Formula & Case & Functional & Remark & Harmonic wavenumber [cm-1] \\
\hline
(101) surface of α-cristobalite SiO2 with 4.9 Q³ silanols/nm² & loss peak (mostly the Si-O stretch of O bonded to Hf and Si) in the infrared difference spectrum (after less before, reacting groups only, field normal to the surface, 20 cm-1 line width) of the step Hf-O-H* + Zr(NMe2)4 → Hf-O-Zr(NMe2)3* + HNMe2 (earlier: HfCl4 binds at O-H and loses Cl as HCl, then H2O replaces the grafted group's Cl with OH, releasing HCl (three times)), A_cell = 1.6 nm² & r²SCAN+rVV10 & such values missed their lab check in r2SCAN+rVV10; the product may have lower forms & 1055 \\